[r2SCAN] Nb₅Ni (space group Cmmm), (001) plane strained biaxially by +2%: density of states within about 0.2 eV of the Fermi level = 1.001 states/eV per atom, energy relative to the unstrained cell = 10.91 meV/atom, mean in-plane stress, positive in tension = 4.937 GPa
[r2SCAN] ZrNbAlC (space group P6₃mc): density of states within about 0.2 eV of the Fermi level = 0.325 states/eV per atom
[MS-PBEl] TaAu₂Cu (space group P4mm): density of states within about 0.2 eV of the Fermi level = 0.614 states/eV per atom
[optB88-vdW] Zr₆PdSi₂ (space group P-62m): density of states within about 0.2 eV of the Fermi level = 1.042 states/eV per atom
[LDA] VNbCN (space group I4₁md): density of states within about 0.2 eV of the Fermi level = 0.660 states/eV per atom
[r2SCAN+SOC] ordered GaP₀.₂Sb₀.₈ (space group R3m): density of states within about 0.2 eV of the Fermi level = 0.019 states/eV per atom
[r2SCAN] Ta2NbAsP2 (space group Amm2): density of states within about 0.2 eV of the Fermi level = 0.160 states/eV per atom
[BLYP] Nb₆WAl (space group Cmmm): density of states within about 0.2 eV of the Fermi level = 0.784 states/eV per atom
[PBEsol] Zr₂TiPt (space group P4/mmm), lattice fixed to that of Zr₂TiNi: density of states within about 0.2 eV of the Fermi level = 0.886 states/eV per atom, mean Fermi velocity = 3.129 10⁵ m/s
[r2SCAN+SOC] ordered Ta₀.₅Nb₀.₅W₀.₅Mo₀.₅ (space group P4mm): density of states within about 0.2 eV of the Fermi level = 0.641 states/eV per atom, mean Fermi velocity = 6.771 10⁵ m/s
[LAK] Pt3Ga (space group Pm-3m), on the lattice of Pt3Pb: density of states within about 0.2 eV of the Fermi level = 0.915 states/eV per atom, mean Fermi velocity = 3.002 10⁵ m/s
[vdW-DF-cx] WOBr₃ (space group C2/m), under uniaxial strain of +2% in the [100] direction, other dimensions fixed: density of states within about 0.2 eV of the Fermi level = 0.984 states/eV per atom, energy relative to the unstrained cell = 0.754 meV/atom, uniaxial stress, positive in tension = 0.437 GPa
[r2SCAN] HfCuAl (space group Immm): density of states within about 0.2 eV of the Fermi level = 0.645 states/eV per atom, Drude plasma energy (mean over directions) = 4.405 eV, resistivity times mean free path, ρλ (mean over directions) = 11.80 10⁻¹⁶ Ω m²
[LDA] ordered LaSe₀.₇₅S₀.₂₅ (space group Pm-3m) (remark: doubtful: the k-mesh, or the interpolation on it, may be too coarse): density of states within about 0.2 eV of the Fermi level = 0.453 states/eV per atom
[HSE06] Rh3Ag2Sb (space group P-3m1), +2.4% biaxial strain in the (0001) plane: density of states within about 0.2 eV of the Fermi level = 0.612 states/eV per atom, energy relative to the unstrained cell = 17.52 meV/atom, mean in-plane stress, positive in tension = 7.121 GPa
[optB86b-vdW] Pd₅In (space group P-6m2): density of states within about 0.2 eV of the Fermi level = 1.553 states/eV per atom
[LDA] ordered GaP₀.₂₅Sb₀.₇₅ (space group Cm), (001) plane strained biaxially by -2.4%: density of states within about 0.2 eV of the Fermi level = 0.034 states/eV per atom
[HSE06] Hf₂ZrAg (space group P4/mmm), lattice fixed to that of Hf₂NbAg: density of states within about 0.2 eV of the Fermi level = 0.921 states/eV per atom, mean Fermi velocity = 3.791 10⁵ m/s
[HSE06] Ge₅C₃ (space group R3m): density of states within about 0.2 eV of the Fermi level = 0.116 states/eV per atom, shear modulus (Hill average) = 30.85 GPa, Young's modulus (Hill average) = 80.97 GPa, elastic constant C11 = 270.2 GPa, elastic constant C12 = 65.83 GPa, elastic constant C13 = 4.70 GPa
[WC] HfRuC (space group P-62m): density of states within about 0.2 eV of the Fermi level = 0.513 states/eV per atom
[WC] BaCuSn (space group P4/nmm): density of states within about 0.2 eV of the Fermi level = 0.640 states/eV per atom
[r2SCAN] Ta2AlC MAX phase (space group P63/mmc): density of states within about 0.2 eV of the Fermi level = 0.316 states/eV per atom
[LDA] Sn₂Si₂CGe₃ (space group Amm2), under uniaxial strain of -4.5% in the [001] direction, other dimensions fixed (remark: doubtful: the k-mesh, or the interpolation on it, may be too coarse): density of states within about 0.2 eV of the Fermi level = 0.148 states/eV per atom
[PBEsol] Nb2Ta (space group C2/m), +1.5% uniaxial strain along [100] (remark: doubtful: it relaxed to a cell whose proportions differ from the given one's by over 8%): density of states within about 0.2 eV of the Fermi level = 1.423 states/eV per atom, mean Fermi velocity = 4.669 10⁵ m/s, energy relative to the unstrained cell = 1.654 meV/atom, uniaxial stress, positive in tension = 1.836 GPa
[revTPSS] ordered Sn₁.₅Ge₁.₅C₂ (space group R3m): density of states within about 0.2 eV of the Fermi level = 0.258 states/eV per atom
[r2SCAN] HfCu₃ (space group Pm-3m), lattice fixed to that of VCu₃: density of states within about 0.2 eV of the Fermi level = 0.944 states/eV per atom, mean Fermi velocity = 3.428 10⁵ m/s
[TM] TiTaCu₂ (space group P-6m2) (remark: doubtful: the cell isn't fully relaxed): density of states within about 0.2 eV of the Fermi level = 1.024 states/eV per atom, mean Fermi velocity = 2.467 10⁵ m/s
[LDA] HgHfPd (space group P4/nmm): density of states within about 0.2 eV of the Fermi level = 0.510 states/eV per atom
[SCAN] MgSc₂CAs (space group P4/mmm), lattice fixed to that of MgSc₂CSb: density of states within about 0.2 eV of the Fermi level = 0.391 states/eV per atom
[vdW-DF-cx] Zr6AgIn (space group Pm-3): density of states within about 0.2 eV of the Fermi level = 0.914 states/eV per atom
[r2SCAN+rVV10] NiCdGa (space group Amm2): density of states within about 0.2 eV of the Fermi level = 0.419 states/eV per atom
[optB86b-vdW] Ca₂Al₃Ge (space group P-6m2): density of states within about 0.2 eV of the Fermi level = 0.480 states/eV per atom